r2SCAN meta-GGA gives InSb (F-43m) with Si on 3.12% of the Sb sites (4.5×10²⁰ cm⁻³) (periodic array of neutral dopants, at the undoped r2SCAN+rVV10 lattice, site symmetry -43m) (remark: not checked against measurements) a mean Si nearest-neighbour bond length of 2.596 Å, a deviation of the silicon position from the ideal site of 0.00 Å and a mean bond distance between the atom to be replaced and its first neighbours in the perfect host crystal of 2.824 Å.